Compound	Theory	Remark	Reaction free energy with each gas at 1 bar (300 °C) [eV]
reaction Mo(PF3)6(g) + 12 (CH3)3CNH2(g) → Mo(s) + 12 CH3C(CH2)CH3(g) + 6 N2(g) + 6 PH3(g) + 18 HF(g)	optB88-vdW//rev-vdW-DF2	this method missed its lab check, putting depositions too far uphill	0.05